Calculated properties

Task: estimate the DFT-r2SCAN result for the Pd-Cu-Ga compound Pd₂CuGa (space group P4/mmm, tetragonal) (+1.6% (001) biaxial strain, out-of-plane dimension fixed).
Answer: N(E) within ~0.2 eV of EF 0.191 states/eV per atom, average band velocity magnitude at EF 6.287 10⁵ m/s, strain energy per atom 7.671 meV per atom and half-trace of the in-plane stress tensor (compression negative) 5.413 GPa

Task: estimate the DFT (LDA) result for the titanium tungsten palladium silicide TiWPd₂Si₂ (space group P2₁/m, monoclinic).
Answer: N(E) within ~0.4 eV of EF 0.576 states/eV per atom